First-principles data

We ran r2SCAN meta-GGA on CdN6 (space group C2, monoclinic) (at p = 15 GPa) and found that its ε(0) is 14.6.
When Cs2CaGeCl6 (space group Fm-3m, cubic) is calculated with DFT (PBEsol), the ε(0) is 14.0.
When LiNbO3-type ZnGeO3 (space group R3c) (+1% uniaxial strain along [11-20]) is calculated with DFT (PBEsol), the ε(0) is 19.3.
When magnesium thiogallate (space group P-42m, tetragonal) is calculated with PBEsol+D3(BJ)-ATM, the ε(0) is 8.6.